formula  symmetry  theory  volume [Å³/atom]
CuNa3SeCl2  R-3m, #166  r2SCAN+rVV10  21.0
CoMgO2  I-42d, #122  r2SCAN+U  11.9